First-principles data

At the HSE06 hybrid DFT level, fluorine in an interstitial position complexed with substitutional scandium on the silicon site in 4H-SiC (4H polytype, charge +1, spin 1/2, on the quasi-cubic site of Si, about Cs symmetry, nucleus: C with 4 Si at 1.87 to 1.90 Å, 2.75 Å from the atom with the most spin, mean of 2 alike) shows an isotropic ¹³C hyperfine coupling a of 13.6 MHz, an axial ¹³C hyperfine coupling b (A∥ = a + 2b) of 6.40 MHz, a net spin on the atom (in its Voronoi cell) of 0.056 electrons, a net s spin on the atom (in its PAW sphere) of 0.003 electrons and a net p spin on the atom (in its PAW sphere) of 0.033 electrons.